[DFT-PBEsol] TlCuHfSe3 [Cmcm], magnesium incorporated on the copper sublattice, 1 in 6: ΔE_sub = -0.58 eV